Simulation summary

Crystal & Space group & Method & Remark & ΔE_mix vs. P-31m Pd2NiTe6 and P-31m Pt2NiTe6 [meV atom⁻¹] \\
\hline
NiPdPtTe6 & P312, no. 149 & HSEsol & doubtful: it includes the strain energy of another functional's geometry & 1.790 \\